1. luzonite Ga3AlAs4 (P-43m), Cr on Al's site, an ordered alloy: r²SCAN with HSE06 band edges (remark: this method missed its lab check) maximum stable charge state 1 e